First-principles data

crystal & case & functional & result \\
\hline
Ta(NH₂)I₄ + NH₃ → Ta(NH₂)₂I₃ + HI (gas-phase protonolysis) & - & ωB97X-D3(BJ) & new Ta–N bond length in the first product 1.97 Å; Mayer's bond order for the new tantalum-nitrogen bond in the first-listed product 1.28; first product's Hirshfeld charge on tantalum 0.54 e; interatomic distance R(H-I) of the newly created bond in the second product 1.61 Å; MBO(H–I) for the new bond in the second product 0.99 \\
the gas-phase ligand exchange Ta((CH3)3CN)(N(CH3)2)3 + SiH2I2 → Ta((CH3)3CN)(N(CH3)2)2I + SiH2IN(CH3)2 & - & ωB97X-D3(BJ) & d(Ta-N) for the reacting bond of reactant 1 2.00 Å; Ta–N Mayer bond order in the first reactant (reacting bond) 1.06; Hirshfeld atomic charge on tantalum in reactant 1 0.67 e; length of the reacting Si–I bond in the second reactant 2.41 Å; Mayer bond order in reactant 2 of the Si–I bond involved in the reaction 1.18; charge on the silicon centre in the second reactant by Hirshfeld partitioning 0.24 e \\
reactant complex of the gas-phase protolysis Ta((CH3)3CN)(N(CH3)2)3 + (CH3)2NNH2 → Ta(CH3N(CH3)NH)((CH3)3CN)(N(CH3)2)2 + HN(CH3)2 & total electron spin 0 & ωB97X-D3(BJ) & Ta-N bond length (bond that breaks during the reaction) 2.04 Å; Ta–N Mayer BO (bond cleaved in the reaction) 1.00; H-N bond length (bond that breaks during the reaction) 1.02 Å; H–N Mayer BO (bond cleaved in the reaction) 0.97; distance between the Ta and N atoms that become bonded in the reaction 2.43 Å; bond order (Mayer) of the Ta–N bond formed on going from reactants to products 0.38 \\
the transition state of the gas-phase ligand exchange Ta((CH3)3CN)(N(CH3)2)3 + SiH2Cl2 → Ta((CH3)3CN)(N(CH3)2)2Cl + SiH2ClN(CH3)2 & singlet path, step 1 of 2 & ωB97X-D3(BJ) & Ta-N bond length (bond that breaks during the reaction) 2.06 Å; Ta–N Mayer BO (bond cleaved in the reaction) 0.79; Si-Cl bond length (bond that breaks during the reaction) 2.05 Å; Si–Cl Mayer BO (bond cleaved in the reaction) 1.10; distance between the Ta and Cl atoms that become bonded in the reaction 4.01 Å; bond order (Mayer) of the Ta–Cl bond formed on going from reactants to products 0.00 \\